DFT (r2SCAN) gives monoclinic Fe2Sc2CP2 (space group C2/m) a second-order elastic constant C11 of 234 GPa, a second-order elastic constant C12 of 60.4 GPa, a second-order elastic constant C13 of 25.6 GPa, a second-order elastic constant C22 of 304 GPa, a second-order elastic constant C23 of 100 GPa and a second-order elastic constant C33 of 244 GPa.
DFT (r2SCAN) gives orthorhombic NiY2As (space group Amm2) a second-order elastic constant C11 of 151 GPa, a second-order elastic constant C12 of 66.9 GPa, a second-order elastic constant C13 of 61.7 GPa, a second-order elastic constant C22 of 157 GPa, a second-order elastic constant C23 of 51.1 GPa and a second-order elastic constant C33 of 150 GPa.
r2SCAN+rVV10 predicts that monoclinic Sr6TeSe2S3 (space group C2/m) has a second-order elastic constant C11 of 106 GPa, a second-order elastic constant C12 of 17.5 GPa, a second-order elastic constant C13 of 19.1 GPa, a second-order elastic constant C22 of 87.4 GPa, a second-order elastic constant C23 of 38.9 GPa and a second-order elastic constant C33 of 85.4 GPa.
DFT (r2SCAN) predicts that tetragonal CuCo2Zr (space group P4/mmm) has a second-order elastic constant C11 of 266 GPa, a second-order elastic constant C12 of 116 GPa, a second-order elastic constant C13 of 132 GPa, a second-order elastic constant C33 of 233 GPa, a second-order elastic constant C44 of 110 GPa and a second-order elastic constant C66 of 111 GPa.
r2SCAN+rVV10 gives monoclinic Sn2TiSe6 (space group C2/m) a second-order elastic constant C46 of 14.0 GPa.
DFT (r2SCAN) predicts that PtAu2Sn8 (space group C2/m) has a second-order elastic constant C11 of 114 GPa, a second-order elastic constant C12 of 50.0 GPa, a second-order elastic constant C13 of 61.6 GPa, a second-order elastic constant C22 of 62.7 GPa, a second-order elastic constant C23 of 61.3 GPa and a second-order elastic constant C33 of 79.7 GPa.
DFT (r2SCAN) predicts that triclinic RbYSeO3Cl2 (space group P-1) has a second-order elastic constant C44 of 5.0 GPa, a second-order elastic constant C55 of 8.5 GPa, a second-order elastic constant C66 of 14.1 GPa, a second-order elastic constant C14 of -0.1 GPa, a second-order elastic constant C15 of 2.2 GPa and a second-order elastic constant C16 of 1.6 GPa.
DFT (r2SCAN) gives monoclinic Zr4N3 (space group C2/m) a second-order elastic constant C46 of 5.0 GPa.